Calculated properties

Calculations on the (201) surface of monoclinic AgIr₃O₈ [C2/m] with r²SCAN yield a work function of 6.54 eV.

Calculations on the (001) surface of tetragonal Ni₂P₂Sm [I4/mmm] (ISPIN = 1) with r²SCAN yield a work function of 2.45 eV.

With r²SCAN, we obtain for the (241) surface of orthorhombic BeIr₂Pt₆Si₃ [Cmmm] a work function of 5.15 eV.

With PBEsol, we obtain for the (01-12) surface of Sc7As5Te2 [R-3m] a work function of 3.89 eV.

With r²SCAN+rVV10, we obtain for the (0001) surface of rhombohedral In₃Te₄ [R3̄m] a work function of 5.06 eV.

Calculations on the (211) surface of cubic ORa₃Sn [Pm3̄m] with r²SCAN+rVV10 yield a work function of 2.15 eV.

Calculations on the (110) surface of orthorhombic CoWZr [Imma] with r²SCAN yield a work function of 3.91 eV.

With r²SCAN, we obtain for the (103) surface of PrIr2Si2 [I4/mmm] a work function of 4.02 eV.

With r²SCAN+D4, we obtain for the (0001) surface of NbH [R-3m] a work function of 4.11 eV.

With r²SCAN, we obtain for the (11-22) surface of Ta9WGa6C2 [P312] a work function of 4.44 eV.

Calculations on the (310) surface of cubic Fe₃Pt [Pm3̄n] with r²SCAN yield a work function of 4.29 eV.

Calculations on the (001) surface of monoclinic AlI₃La₂ [P2₁/c] with r²SCAN yield a work function of 3.80 eV.